Computed values

With r2SCAN+rVV10 with HSE06 band edges, we obtain for a R3̄m CdCN₂(011̄2)/I4̄2m Zr₃GeO₈(001) junction a valence band offset E_v(CdCN₂) − E_v(Zr₃GeO₈) of 2.13 eV and a conduction band offset E_c(CdCN₂) − E_c(Zr₃GeO₈) of 0.01 eV.
Calculations on a Pm3̄m SrTiO₃(100)/P6₃/mmc MoSe₂(0001) junction with r2SCAN+rVV10 with HSE06 band edges yield a valence band offset E_v(SrTiO₃) − E_v(MoSe₂) of -1.41 eV and a conduction band offset E_c(SrTiO₃) − E_c(MoSe₂) of 0.53 eV.
Calculations on F-43m CuBr(100) on P-4m2 AlGaAs2(001) [zincblende (100)], fit 4 with HSE (remark: not checked against measurements) yield a valence band offset E_v(CuBr) − E_v(AlGaAs₂) of 0.12 eV and a conduction band offset E_c(CuBr) − E_c(AlGaAs₂) of 0.54 eV.
With r2SCAN+rVV10 with HSE06 band edges, we obtain for an I4/mmm RbAgO(110)/R3̄m Bi₂Se₃(0001) junction a valence band offset E_v(RbAgO) − E_v(Bi₂Se₃) of 0.38 eV.
Calculations on a Cc Cu₂SnS₃(010)/Pnma YScO₃(100) junction with r2SCAN+rVV10 with HSE06 band edges yield a valence band offset E_v(Cu₂SnS₃) − E_v(YScO₃) of 3.18 eV and a conduction band offset E_c(Cu₂SnS₃) − E_c(YScO₃) of -2.52 eV.
With r2SCAN+rVV10 with HSE06 band edges, we obtain for Cmcm InVO4(001) on P42/mnm GeO2(100) a valence band offset E_v(InVO₄) − E_v(GeO₂) of -0.34 eV and a conduction band offset E_c(InVO₄) − E_c(GeO₂) of 0.56 eV.
Calculations on F-43m BN(110) on Pnma P2O5(100) with r2SCAN+rVV10 with HSE06 band edges yield a valence band offset E_v(BN) − E_v(P₂O₅) of 4.10 eV and a conduction band offset E_c(BN) − E_c(P₂O₅) of 2.29 eV.
With r2SCAN+rVV10 with HSE06 band edges, we obtain for P21/c ZrO2(11-1) on P2/c ScNbO4(11-1) a valence band offset E_v(ZrO₂) − E_v(ScNbO₄) of 0.44 eV and a conduction band offset E_c(ZrO₂) − E_c(ScNbO₄) of 0.51 eV.
With r2SCAN+rVV10 with HSE06 band edges, we obtain for a P4̄m2 InGaP₂(100) [zincblende (110)]/I4/mmm Tb₂O₂Te(103) junction (remark: 4f levels left out) a valence band offset E_v(InGaP₂) − E_v(Tb₂O₂Te) of 0.17 eV and a conduction band offset E_c(InGaP₂) − E_c(Tb₂O₂Te) of 0.19 eV.
Calculations on P-4m2 AlInAs2(112) [zincblende (110)] on Pnma LaScO3(001) with r2SCAN+rVV10 with HSE06 band edges yield a valence band offset E_v(AlInAs₂) − E_v(LaScO₃) of 3.01 eV and a conduction band offset E_c(AlInAs₂) − E_c(LaScO₃) of -1.44 eV.
Calculations on a C2/c SrAl₄O₇(100)/P4₂/mnm MgH₂(101) junction with r2SCAN+rVV10 with HSE06 band edges yield a valence band offset E_v(SrAl₄O₇) − E_v(MgH₂) of -0.41 eV and a conduction band offset E_c(SrAl₄O₇) − E_c(MgH₂) of 0.30 eV.
With r2SCAN+rVV10 with HSE06 band edges, we obtain for an I4̄2d AgAlS₂(103)/I4̄2d AgInS₂(103) junction (remark: not checked against measurements) a valence band offset E_v(AgAlS₂) − E_v(AgInS₂) of -0.42 eV and a conduction band offset E_c(AgAlS₂) − E_c(AgInS₂) of 1.31 eV.
Calculations on a R3̄m BaTiF₆(101̄0)/Ia3̄ Lu₂O₃(100) junction with r2SCAN+rVV10 with HSE06 band edges yield a valence band offset E_v(BaTiF₆) − E_v(Lu₂O₃) of -3.41 eV and a conduction band offset E_c(BaTiF₆) − E_c(Lu₂O₃) of -2.49 eV.
With r2SCAN+rVV10 with HSE06 band edges, we obtain for a Pbam PbZrO₃(001)/P6₃/mmc MgMoN₂(101̄2) junction a valence band offset E_v(PbZrO₃) − E_v(MgMoN₂) of -2.27 eV and a conduction band offset E_c(PbZrO₃) − E_c(MgMoN₂) of -0.01 eV.
Calculations on F-43m NbRuSb(100) on R-3m CuRhO2(01-12) with r2SCAN+rVV10 with HSE06 band edges yield a valence band offset E_v(NbRuSb) − E_v(CuRhO₂) of 0.77 eV and a conduction band offset E_c(NbRuSb) − E_c(CuRhO₂) of -0.53 eV.
With r2SCAN+rVV10 with HSE06 band edges, we obtain for a Pm3̄m SrZrO₃(110)/I4̄2d CdSiAs₂(101) junction a valence band offset E_v(SrZrO₃) − E_v(CdSiAs₂) of -2.41 eV and a conduction band offset E_c(SrZrO₃) − E_c(CdSiAs₂) of 0.99 eV.
With r2SCAN+rVV10 with HSE06 band edges, we obtain for Pnma YFeO3(110) on P-31m PbSb2O6(11-20) a valence band offset E_v(YFeO₃) − E_v(PbSb₂O₆) of -0.23 eV and a conduction band offset E_c(YFeO₃) − E_c(PbSb₂O₆) of 0.19 eV.
Calculations on an I4̄2m Ag₂BaGeS₄(001)/I4/mmm Ba₂ZrO₄(001) junction with r2SCAN+rVV10 with HSE06 band edges yield a valence band offset E_v(Ag₂BaGeS₄) − E_v(Ba₂ZrO₄) of 0.94 eV and a conduction band offset E_c(Ag₂BaGeS₄) − E_c(Ba₂ZrO₄) of -2.04 eV.
Calculations on an Ia3̄ In₂O₃(110)/Pnma GdAlO₃(100) junction with r2SCAN+rVV10 with HSE06 band edges (remark: 4f levels left out) yield a valence band offset E_v(In₂O₃) − E_v(GdAlO₃) of 0.72 eV and a conduction band offset E_c(In₂O₃) − E_c(GdAlO₃) of -3.52 eV.
With r2SCAN+rVV10 with HSE06 band edges, we obtain for an I4̄2d CuInSe₂(101)/I4̄2d CdSiAs₂(101) junction (remark: this method missed its lab check) a valence band offset E_v(CuInSe₂) − E_v(CdSiAs₂) of -0.43 eV and a conduction band offset E_c(CuInSe₂) − E_c(CdSiAs₂) of -1.14 eV.
With r2SCAN+rVV10, we obtain for a F4̄3m CdSe(110)/I4̄2d ZnSnSb₂(110) junction (remark: not checked against measurements) a valence band offset E_v(CdSe) − E_v(ZnSnSb₂) of -1.33 eV and a conduction band offset E_c(CdSe) − E_c(ZnSnSb₂) of -0.47 eV.
Calculations on R-3c Al2O3(01-12) on I-42d CuInS2(101) with r2SCAN+rVV10 with HSE06 band edges yield a valence band offset E_v(Al₂O₃) − E_v(CuInS₂) of -3.21 eV and a conduction band offset E_c(Al₂O₃) − E_c(CuInS₂) of 3.80 eV.
With r2SCAN+rVV10 with HSE06 band edges, we obtain for a P6̄2m SrP(101̄0)/F4̄3m CdS(110) junction a valence band offset E_v(SrP) − E_v(CdS) of 2.00 eV and a conduction band offset E_c(SrP) − E_c(CdS) of 1.02 eV.
With r2SCAN+rVV10, we obtain for a F4̄3m CuCl(110)/I4̄2d CuGaSe₂(110) junction (remark: this method missed its lab check) a valence band offset E_v(CuCl) − E_v(CuGaSe₂) of 0.14 eV and a conduction band offset E_c(CuCl) − E_c(CuGaSe₂) of 0.46 eV.